DFT results

Calculations on a Zn atom (with a share of the trapped electrons; neighbours O at 1.91 and 2.03 Å; nearest metal Ga at 2.51 Å; 1.72 Å from the defect) at an O vacancy (charge 0; the missing O was bonded to 2 In, 1 Ga and 1 Zn; nearest metals Ga at 1.6 Å, Zn at 1.7 Å, In at 2.5 Å, In at 3.2 Å and Ga at 3.8 Å) in a-InGaZnO4 (low density, 5.24 g/cc) with r²SCAN ΔSCF (remark: not checked against measurements; a learned potential made the glass) yield a Zn 2p core-level shift (CLS) from the mean Zn binding energy in the pristine film of 0.16 eV.